Simulation summary

With r2SCAN meta-GGA, we obtain for Cd3MgS3Se [Pm, monoclinic] a CBM effective mass of 0.18 m_e. Calculations on BiK2Cs [Immm, orthorhombic] with DFT (PBEsol) yield a mean atomic volume of 41.1 Å3/atom. Calculations on BAl4As5 [I-4] with r2SCAN meta-GGA yield a lowest optical phonon frequency at Γ (imaginary shown as negative) of 125.6 cm-1, an average high-frequency dielectric constant of 9.019, a zero-frequency electronic refractive index (directional average) of 3.003 and a refractive index difference n_e − n_o of 0.004. With r2SCAN meta-GGA, we obtain for TaTiMoRh [P4mm] an average DOS within approximately ±0.2 eV of the Fermi level of 0.495 states/eV per atom, a mean carrier speed at the Fermi energy of 3.233 10⁵ m/s, a Drude plasma energy ħω_p averaged over directions of 3.463 eV, a basal-plane Drude plasma energy ħω_p of 3.841 eV, a product of resistivity and electron mean free path, averaged over directions of 19.32 10⁻¹⁶ Ω m² and a product of resistivity and electron mean free path in the ab plane of 15.65 10⁻¹⁶ Ω m². Calculations on Al4InP4Sb [I-4] with HISS yield a calculated E_gap of 2.43 eV. Calculations on BiCa4K4As3 [I4mm, tetragonal] with r2SCAN meta-GGA yield a CBM effective mass of 0.25 m_e. Calculations on CoIrMnGe [F-43m, cubic] (pressurized to 9 GPa) with DFT (PBEsol) yield an average DOS within approximately ±0.2 eV of the Fermi level of 0.264 states/eV per atom, a mean carrier speed at the Fermi energy of 5.731 10⁵ m/s, a spin polarisation of the electronic states near the Fermi level of 93.93 % and a maximum spin magnetic moment on a single atom of 3.251 Bohr magnetons. With r2SCAN meta-GGA, we obtain for RhIrSrSe6 [P312, trigonal] a C33 of 72.48 GPa, a C44 of 22.73 GPa, a ν_H of 0.360, a polycrystalline P-wave velocity of 3.885 km s⁻¹, a v_t (polycrystal) of 1.815 km s⁻¹ and a Debye temperature from elastic constants of 211.6 K. Calculations on Ga4Ge2TeSe [I-4, tetragonal] with DFT (PBEsol) yield a v_t (polycrystal) of 2.428 km s⁻¹ and a Debye temperature from elastic constants of 275.0 K. With DFT (PBEsol), we obtain for BiBa3O [Pm-3m, cubic] an average DOS within approximately ±0.2 eV of the Fermi level of 0.513 states/eV per atom, a G_H of 24.78 GPa, a Hill-averaged Young's modulus of 62.17 GPa, a C11 of 77.57 GPa, a C12 of 24.55 GPa and a C44 of 23.69 GPa. With r2SCAN meta-GGA, we obtain for AlYSc2N4 [P3m1, trigonal] a lowest optical phonon frequency at Γ (imaginary shown as negative) of 130.0 cm-1. Calculations on B1 PbSe ((110) in-plane biaxial strain of +2.4%) with GFN1-xTB (tight binding) yield a total energy per atom referenced to zero strain of 15.70 meV/atom and a mean in-plane normal stress in the tension-positive convention of 3.917 GPa. Calculations on TiMnNiAl [F-43m] with OFR2 yield an E_f of -0.47 eV per atom. Calculations on Ni4PtMn [Cmmm, orthorhombic] (+0.75% strain applied along the [100] axis) with r2SCAN meta-GGA (remark: without LO-TO splitting) yield a maximum zone-center phonon frequency (no LO-TO splitting) of 265 cm-1. With HSE06 hybrid DFT, we obtain for InLaC [P4/nmm, tetragonal] (remark: doubtful) an average DOS within approximately ±0.2 eV of the Fermi level of 0.488 states/eV per atom. Calculations on WNbMo4 [P-3m1] with HSEsol yield a calculated E_gap of 0.00 eV.